Crystal; System; Method; Specific surface energy [J/m^2]; observed
hcp Al(10-10) surface; d_slab = 12.3 Å; EAM (force field); 0.90; Al (fcc, Fm-3m): mean surface energy = 1.14 J/m²